DFT-LDA predicts that VOCl [Pmmn] has a net magnetization of 0.7 μB per atom.
DFT (PBE) gives the (0001) surface of Sr3CrN3 [P63/m] (7.9 Å film) (remark: doubtful) a ⟨dNN⟩ of 2.121 angstrom, a separation of the film's two opposite outermost atomic planes of 5.161 angstrom and a shortest nearest-neighbor distance of 1.727 angstrom.
r2SCAN+D3(BJ) predicts that the (110) surface of beta-LiAl [Fd-3m] (11.2 Å film) (remark: doubtful: it includes the strain energy of another functional's geometry) has a surface energy per unit area of 1.0 J/m².
In experiments on BAs (zincblende, F-43m), the band gap is 1.82 eV. HSE06@PBE gives w-BAs a calculated E_gap of 1.8 eV.